Calculations on the (2 1 0) face of ZrCuSi (#62) with r2SCAN yield a surface formation energy of 1.81 J m-2.
Calculations on GaAlSb2 (#122) with QSGW yield a minimum direct band gap (QSGW) of 1.86 eV.
Calculations on BaAl2C2 (I4/mcm) with r2SCAN yield a net magnetic moment μ of 0.00 μ_B/atom.
With HSE06, we obtain for KLi2VS4 (#121) a calculated direct band gap of 2.33 eV.
Calculations on the (10-11) surface of NaSr3SbO6 (R-3c) with r2SCAN (remark: may be polar) yield a surface formation energy of 1.25 J m-2.
With r2SCAN, we obtain for Mg3Ta8Os3Ir5Al3Sn5 (#160) a compression modulus of 191 GPa.
Calculations on NaTiBi (#139) with r2SCAN+rVV10 yield a ρ of 6.11 g/cm³, an E_hull (compound itself excluded from the hull) of 72 meV/atom, a cohesive energy of 3.17 eV atom⁻¹ and a density of states at the Fermi level of 0.26 per eV per atom.
With PBEsol, we obtain for MgZn2Te3O12 (#83) an enthalpy of formation of -1.26 eV atom⁻¹.
With G0W0 from r2SCAN, we obtain for K2BaO2 (#164) a calculated Eg (G0W0) of 4.21 eV.
With r2SCAN, we obtain for the (110) surface of Zn2GaPN4 (I-4) (remark: may be polar) a surface formation energy of 2.28 J m-2.
Calculations on the (0001) surface of ZnSbSe2S (P-3m1) with r2SCAN+rVV10 yield a surface formation energy of 0.15 J m-2.
Calculations on zinc replacing gallium (Zn_{Ga}) in LiAgGa2O4 (#164) with the study of a defect in DD-RSH-CAM (on r2SCAN's structures) yield a donor level below the CBM (DD-RSH-CAM) of 3.74 eV, a defect acceptor level above the VBM (DD-RSH-CAM) of 0.47 eV and a DD-RSH-CAM energy separation between the deepest defect level and the nearer of the VBM and CBM of 0.47 eV.
With r2SCAN, we obtain for the (103) surface of KBa2Au4 (I-42d) a surface formation energy of 0.43 J m-2.
Calculations on NaBeN (#198) with r2SCAN yield a volume of 9.6 Å3/atom.
With r2SCAN+rVV10, we obtain for Ti17N18 (#156) a net magnetic moment μ of 0.00 μ_B/atom.
With r2SCAN, we obtain for Hf2Si2AsTe (#53) a ρ of 8.92 g/cm³, a cohesive energy of 5.27 eV atom⁻¹ and a density of states at the Fermi level of 0.316 per eV per atom.
Calculations on Hf6Nb2C7 (#225) with r2SCAN yield a ρ of 11.56 g/cm³, an E_hull (compound itself excluded from the hull) of 81 meV/atom, a cohesive energy of 7.86 eV atom⁻¹ and a density of states at the Fermi level of 0.34 per eV per atom.
Calculations on Th3Pt3Sb4 (I-43d) with DD-r2SCANH with spin-orbit coupling yield a calculated bandgap of 1.19 eV.
Calculations on Co2O3 (#119) with r2SCAN+U+rVV10 yield a volume of 11.5 Å3/atom.
With r2SCAN, we obtain for the (10-10) face of Ge3SiO8 (#154) (remark: perhaps lowered by a distortion) a surface formation energy of 1.55 J m-2.
Calculations on ScZr3C2NHF (R3m) with r2SCAN yield a volume of 12.1 Å3/atom.
Calculations on the (01-18) surface of NdSmAl2O6 (R32) with r2SCAN yield a surface formation energy of 1.73 J m-2.
Calculations on the (10-14) face of TiNbN2 (#166) with r2SCAN yield a work function of 2.87 eV.
Calculations on alpha-NbO2 (#88) with r2SCAN yield an elastic shear modulus of 91 GPa and a Young's modulus of 242 GPa. Experiment gives it a shear modulus of 97.7 GPa (tetragonal, 298 K, Hill average from single-crystal constants, ultrasonic pulse).
With r2SCAN, we obtain for the (0 1 0) face of Sr5In (#62) (remark: on (010), next to Sr) a DFT-r2SCAN reaction barrier for N2 dissociation from the adsorbed molecular precursor of 1.73 eV and a N2 dissociation TS energy (r2SCAN) of -0.78 eV.
With r2SCAN, against HSE06's band edges, we obtain for calcium replacing lanthanum (Ca_{La}) in La6WO12 (#148) a donor ionization energy of 3.55 eV, an acceptor transition level relative to the valence band maximum of 1.06 eV and an ionisation energy of the defect's deepest level with respect to the closer band edge of 1.06 eV.
With r2SCAN+rVV10, we obtain for KW3Te3 (P63/m) a ρ of 8.69 g/cm³, an E_hull (compound itself excluded from the hull) of -32 meV/atom and a cohesive energy of 5.18 eV atom⁻¹.
With r2SCAN, we obtain for MgGa2SnN4 (#82) a compression modulus of 164 GPa.
With r2SCAN, we obtain for RhIrB2 (#51) an enthalpy of formation of -0.34 eV atom⁻¹.
With r2SCAN, we obtain for Ir2Si (#225) a ρ of 15.52 g/cm³, an E_hull (compound itself excluded from the hull) of 31 meV/atom, a cohesive energy of 6.84 eV atom⁻¹ and a density of states at the Fermi level of 0.78 per eV per atom. Experimentally, Ir2Si (Pnma) has a density of 17.066 g/cm³ (X-ray).
With r2SCAN, we obtain for I-Cu2WS4 (I-42m) a compression modulus of 23 GPa.
Calculations on Ce3BiO4 (P4/mmm) with revTPSS yield a calculated bandgap of 0.00 eV.